Calculations on monoclinic Al2GaP2As [Cm] with SevenNet-l3i5 (machine-learned potential) yield a bulk modulus B of 76 GPa. Calculations on rhombohedral AlGaIn2S6 [R3] (ordered R3 structure with 100% unlike-atom pairs) with HSE06+D3(BJ)-ATM (remark: doubtful: it includes the strain energy of another functional's geometry) yield an E_rel (reference: R3 ordering, 75% unlike pairs) of -0.906 meV per atom. With GGA-PBEsol, we obtain for Ti5AlSiC3 [R3m] an atomic volume of 12.5 Å3/atom. With DFT-LDA, we obtain for rhombohedral Al2GaInO6 [R3] ((0001)-plane biaxial strain: -3.6%, cell clamped out of plane) a hole conductivity effective mass (directional harmonic mean) of 2.559 m_e, an E_strained − E_unstrained of 51.06 meV per atom and a mean in-plane normal stress in the tension-positive convention of -25.48 GPa. Calculations on orthorhombic CrTi2Si6 [C222] with PET-OMat-S (machine-learned potential) yield an atomic volume of 13.3 Å3/atom. With GGA-PBE, we obtain for orthorhombic TaAu3S2Te2 [Cmm2] (-1.6% equibiaxial strain in (010)) a hole conductivity effective mass (directional harmonic mean) of 0.343 m_e. With GGA-PBEsol, we obtain for rhombohedral Cd5S4Te [R3m] (under uniaxial strain of +1.5% in the [0001] direction, other dimensions fixed) a mean distance to the closest neighbouring atom of 2.563 angstrom, a shortest Te–X distance (X in the first shell) of 2.749 angstrom and a d_max from Te to its first coordination shell of 2.828 angstrom. Calculations on NiAs-type manganese selenide with B3LYP yield a calculated band gap of 2.08 eV. Experiment gives MnSe (NaCl type, Fm-3m) a band gap of 2.5 eV. Calculations on hexagonal Ti3C2Si [P63/mmc] with r²SCAN yield a DOS within ~0.4 eV of EF of 0.300 states/eV per atom. With GGA-PBE, we obtain for orthorhombic AlGaSb2 [Pmc21] (+1.8% shear deformation between [100] and [010]) (remark: without LO-TO splitting) a highest phonon wavenumber at q = 0 (without LO–TO splitting) of 309 cm⁻¹. Calculations on rhombohedral WSrBa2O6 [R-3] with GGA-PBEsol yield an average electron effective mass of 0.80 m_e. With DFT-LDA, we obtain for TiMo3N2 [Imm2] (+2% biaxial strain in the (001) plane, other dimensions held) a DOS within ~0.2 eV of EF of 0.405 states/eV per atom, an E_strained − E_unstrained of 21.38 meV per atom and a mean in-plane normal stress in the tension-positive convention of 13.90 GPa. Calculations on CoFe [R-3m] with r²SCAN (remark: doubtful: it includes the strain energy of another functional's geometry) yield an energy per atom referenced to the Cmmm structure of 148.1 meV per atom. Calculations on hexagonal AlTa6SiC4 [P-6m2] with PET-OMAD-S (machine-learned potential) yield an atomic volume of 12.9 Å3/atom. Calculations on cubic Ni3CdO4 [Pm-3m] with r²SCAN (remark: doubtful: the gap is so narrow that the bands may be crossed or inverted) yield a calculated band gap of 0.11 eV. With vdW-DF-cx, we obtain for rhombohedral Ga4InPSb4 [R3m] a calculated band gap of 0.00 eV. Calculations on CdI2-type magnesium iodide [P-3m1] (-1% equibiaxial strain in (0001)) with PBE+D3(BJ) yield a (0001) out-of-plane strain of 0.553 %. With GGA-PBE, we obtain for monoclinic Al2Ga3InN6 [Cm] (-0.75% equibiaxial strain in (001)) a calculated band gap of 1.63 eV. With DFT-LDA, we obtain for orthorhombic NbTiSi2 [Pmmm] a cell parameter a of 3.520 angstrom, a lattice parameter b of 3.740 angstrom, a c-axis lattice parameter of 4.428 angstrom, a mass density of 5.611 g/cm3, a mean distance to the closest neighbouring atom of 2.568 angstrom and a shortest Nb–X distance (X in the first shell) of 2.568 angstrom. Calculations on monoclinic NiPdGeSi [Pm] (+1.5% equibiaxial strain in (001)) with GGA-PBEsol yield a DOS within ~0.2 eV of EF of 0.253 states/eV per atom, an E_strained − E_unstrained of 4.287 meV per atom and a mean in-plane normal stress in the tension-positive convention of 3.413 GPa. With r²SCAN, we obtain for VTiN2 [P-3m1] a total magnetic moment per atom of 0.38 μB per atom. Calculations on trigonal ReWS2Te2 [P3m1] with DFT-LDA yield a DOS within ~0.2 eV of EF of 0.522 states/eV per atom. Calculations on zinc-blende SiGe [F-43m] with MACE-MPA-0 (machine-learned potential) yield a bulk modulus B of 75 GPa. Calculations on orthorhombic BiSbN2Cl2 [Cmmm] with SevenNet-l3i5 (machine-learned potential) (remark: without LO-TO splitting) yield a highest phonon wavenumber at q = 0 (without LO–TO splitting) of 731 cm⁻¹.